[r2SCAN+rVV10] the (100) surface of α-PbO2-type (Pbcn) GeO2, with water at a chemical potential of -1.0 eV from a free molecule's energy at 0 K, lowest termination found (remark: this method missed its lab check): surface energy = 1.20 J/m²